DFT results

LDA predicts that the (11-20) surface of MoAs [P-6m2] (10.0 Å film) (remark: doubtful: it includes the strain energy of another functional's geometry) has a surface energy per unit area of 2.2 J/m2. r2SCAN+D3(BJ)-ATM predicts that the (100) surface of Ca3Ir2B [C2/c] (13.4 Å film) has a surface energy per unit area of 1.3 J/m2. HSE06 gives a (110) slab of tetragonal Zr2PdGa [P4/mmm, No. 123] (6.4 Å film) (remark: doubtful: it includes the strain energy of another functional's geometry) a surface energy per unit area of 1.6 J/m2. LDA gives a (100) slab of orthorhombic HgZnTe2 [Pmn2_1, No. 31] (4.4 Å film) (remark: doubtful: it includes the strain energy of another functional's geometry) a surface energy per unit area of 0.3 J/m2. r²SCAN gives a (11-20) slab of trigonal BaSrZn2Sn2 [P-3m1, No. 164] (6.9 Å film) a surface energy per unit area of 0.8 J/m2. LDA gives a (100) slab of monoclinic Pb4S2SeTe [C2/m, No. 12] (7.0 Å film) (remark: doubtful: it includes the strain energy of another functional's geometry) a surface energy per unit area of 0.8 J/m2. EAM (force field) gives a (110) slab of tetragonal Pt5Pd [P4/mmm, No. 123] (3.9 Å film) a surface energy per unit area of 2.3 J/m2. PET-OMat-S (machine-learned potential) gives the (100) surface of Ta8Pt [I4/mmm] (19.2 Å film) a surface energy per unit area of 3.0 J/m2. GGA-PBEsol gives a (11-20) slab of hexagonal NbAuAl [P-6m2, No. 187] (13.1 Å film) a surface energy per unit area of 1.8 J/m2. HSE06 predicts that a (100) slab of tetragonal MgAg2GeSe4 [I-4, No. 82] (5.9 Å film) (remark: doubtful: it includes the strain energy of another functional's geometry) has a surface energy per unit area of 0.3 J/m2. GGA-PBEsol predicts that the (110) surface of Ru4AuAl5 [P4/mmm] (6.4 Å film) has a surface energy per unit area of 2.1 J/m2. GGA-PBEsol gives a (110) slab of orthorhombic CaY2Au2CuIn3 [Amm2, No. 38] (3.6 Å film) a surface energy per unit area of 1.2 J/m2. r²SCAN predicts that a (10-10) slab of hexagonal Mg3Y3IrPt2 [P-62m, No. 189] (6.3 Å film) has a surface energy per unit area of 1.3 J/m2. In the lab, Cu0.8Au0.2 (alloy) shows a mean surface energy of 1.16 J/m² (1123 K). HSE06 gives a (110) slab of tetragonal AuCu4 [I4/mmm, No. 139] (5.8 Å film) (remark: doubtful: it includes the strain energy of another functional's geometry) a surface energy per unit area of 1.2 J/m2. r2SCAN+D3(BJ) predicts that a (010) slab of rhombohedral Cd4HgSe2Te3 [R3m, No. 160] (4.5 Å film) (remark: doubtful: it includes the strain energy of another functional's geometry) has a surface energy per unit area of 0.3 J/m2. HSE06 predicts that a (110) slab of tetragonal VNi [P4/mmm, No. 123] (7.0 Å film) (remark: doubtful: it includes the strain energy of another functional's geometry) has a surface energy per unit area of 2.9 J/m2. GGA-PBEsol gives a (10-10) slab of trigonal SrMgAg2Ga2 [P-3m1, No. 164] (11.6 Å film) a surface energy per unit area of 1.1 J/m2. LDA gives a (100) slab of orthorhombic KAuSe [Cmcm, No. 63] (9.7 Å film) (remark: doubtful: it includes the strain energy of another functional's geometry) a surface energy per unit area of 0.3 J/m2. r²SCAN predicts that a (11-20) slab of rhombohedral Ag2CuAl2 [R3m, No. 160] (7.1 Å film) has a surface energy per unit area of 1.1 J/m2. r²SCAN gives a (100) slab of tetragonal Cs2AgCuBr6 [I4/mmm, No. 139] (7.4 Å film) a surface energy per unit area of 0.2 J/m2. HISS predicts that a (110) slab of cubic FrK2As [Fm-3m, No. 225] (11.7 Å film) (remark: doubtful: it includes the strain energy of another functional's geometry) has a surface energy per unit area of 0.2 J/m2. LDA predicts that a (100) slab of tetragonal ScZrTi2P2 [I4mm, No. 107] (5.5 Å film) (remark: doubtful: it includes the strain energy of another functional's geometry) has a surface energy per unit area of 2.3 J/m2. WC gives a (100) slab of tetragonal LaRu2Ge2 [I4/mmm, No. 139] (8.5 Å film) (remark: doubtful: it includes the strain energy of another functional's geometry) a surface energy per unit area of 2.0 J/m2. GGA-PBEsol gives a (010) slab of monoclinic Bi5Sb7 [Cm, No. 8] (13.2 Å film) (remark: doubtful: the cells may differ in a second way, such as a distortion that only some of them made, so their differences needn't come from the stated change) a surface energy per unit area of 0.4 J/m2.